r²SCAN+rVV10 gives 4-hydroxypent-3-en-2-one adsorbed on the bare Ag(111) surface (molecular adsorption, coverage 0.87 nm⁻²) a shortest O-Ag bond length between adsorbate and surface of 2.70 angstrom and a largest adsorption-induced change in O-H bond length of -0.010 angstrom.